Calculated properties

orthorhombic Ga₂CrMn₃ (Amm2, no. 38) was studied in r2SCAN (remark: doubtful: a missing or small moment may come from starting with too little spin, or none), where its formation energy equals 0.2 eV per atom.